First-principles data

Calculations on a (12-30) slab of copper metasilicate (P63/m, #176) with r²SCAN+U+rVV10 (remark: perhaps lowered by a distortion) yield a surface energy per unit area of 0.2 J m-2.

Calculations on the (221) surface of BaTaO3 (Pm-3m) with r²SCAN+rVV10 yield a surface energy per unit area of 1.6 J m-2.

With r²SCAN, we obtain for CaZn2AsN (Cmcm) a total magnetic moment per atom of 0.0 μB per atom.

With r²SCAN, we obtain for Fe2 Ge1 Sc1 (I4/mmm, #139) a bulk elastic modulus of 105 GPa.

Calculations on a (10-12) slab of O6 Rh2 W1 (P-31m, #162) with GGA-PBEsol yield a surface energy per unit area of 1.6 J m-2.

With r²SCAN, we obtain for Al1 Ba1 Ca1 O6 Ta1 (F-43m, #216) a ΔH_f of -3.3 eV per atom.

Calculations on a (10-17) slab of La1 N2 Zr1 (R-3m, #166) with r²SCAN yield a surface energy per unit area of 1.3 J m-2.

Calculations on C1 La1 N4 Sc3 Ta1 (C2/m, #12) with r²SCAN yield a mean atomic volume of 13 Å³/atom.